Computed values

HSE predicts that RuNbTa (space group #42) has a calculated band gap of 0.00 eV.

r2SCANh predicts that wurtzite beryllium oxide (space group #186) has a calculated band gap of 9.44 eV. In experiments on BeO (P63mc), the band gap is 10.4 eV.

SOGGA11 predicts that SnIrTe (space group #14) (remark: doubtful: the gap is so narrow that the bands may be crossed or inverted) has a calculated band gap of 0.08 eV.

DD-r2SCANH predicts that Ta2O5 (space group Cmmm) has a calculated band gap of 4.37 eV. Experimentally, Ta2O5 (phase not stated) has a band gap of 4.0 eV (approximate).

HSE gives RuYGe3 (space group #107) a calculated band gap of 0.00 eV.

HISS gives PtCoMoTa (space group #2) a calculated band gap of 0.00 eV.

HSE gives MgSr2Se3 (space group #71) a calculated band gap of 3.01 eV.

HSE gives AgPtW (space group #129) (+2.4% biaxial strain parallel to (001), zero out-of-plane strain) a calculated band gap of 0.00 eV.

r2SCAN0 gives MgCaCs2As2 (space group #115) a calculated band gap of 2.76 eV.

optB86b-vdW gives ZrTaW2Ge2 (space group P4mm) (on the lattice of ZrTaV2Ge2) a calculated band gap of 0.00 eV.

GW (G0W0@r2SCAN) gives chalcopyrite copper gallium sulfide a calculated band gap of 1.67 eV. In experiments on it, the band gap is 2.43 eV.

LDA gives W2TaCN2 (space group #5) (at 5 gigapascals) a calculated band gap of 0.00 eV.

vdW-DF predicts that GaTa3C (space group #63) has a calculated band gap of 0.00 eV.

HISS gives AuAgN4Te2 (space group #2) (-0.75% axial strain in the [010] direction) a calculated band gap of 0.69 eV.

GGA-PBEsol predicts that Al4NP2As (space group #6) has a calculated band gap of 0.00 eV.

PBE0-1/3 gives GaBAs2 (space group #115) (at 6 gigapascals) a calculated band gap of 2.24 eV.